Simulation summary

AgP₁₅ [P-1, no. 2], (-111)-oriented surface by r2SCAN+rVV10 (remark: perhaps lowered by a distortion) -> surface energy 0.31 J/m²